r²SCAN with HSE06 band edges run on cubic Al3GaP4 in P-43m, Be-for-Al substitution, ordered alloy, under the most favorable growth conditions for the defect, Δμ_Be = -0.23 eV and Δμ_Al = -1.01 eV relative to the elemental phases (remark: not checked against measurements) finished: formation energy at the VBM for charge state +1 = 1.58 eV, formation energy at the VBM for charge state -1 = 1.46 eV, defect formation energy with EF halfway between the VBM and CBM = 0.31 eV
r²SCAN+rVV10 with HSE06 band edges + a polaron self-interaction correction run on cubic CdMg3Te4 in P-43m, Sc-for-Cd substitution, ordered alloy, under the most favorable growth conditions for the defect, Δμ_Sc = -2.06 eV and Δμ_Cd = 0 eV relative to the elemental phases (remark: not checked against measurements) finished: formation energy at the VBM for charge state 0 = 1.28 eV
r²SCAN with HSE06 band edges run on C-type Dy2O3, Mo-for-Dy substitution, Wyckoff 8a site with 6 O neighbours, mean distance 2.28 Å, under the most favourable growth conditions, Δμ_Mo = -0.26 eV and Δμ_Dy = -4.51 eV relative to the elemental phases (remark: the guest's 4f shell is frozen; not checked against measurements) finished: formation energy at the VBM for charge state +1 = -1.92 eV, formation energy at the VBM for charge state 0 = 1.37 eV, defect formation energy with EF halfway between the VBM and CBM = 0.76 eV
r²SCAN with HSE06 band edges run on luzonite Ga3AlAs4 in P-43m, Ca on Al's site, an ordered alloy, in the growth that favours it most, with chemical potentials relative to the elements of -2.56 eV for Ca and -1.21 eV for Al (remark: not checked against measurements) finished: formation energy at the VBM for charge state -1 = 2.85 eV, defect formation energy with EF halfway between the VBM and CBM = 2.01 eV